Computed values

We ran EAM (force field) on Ni2Cu3Al3 in P-62m and found that its bulk modulus B is 89 GPa.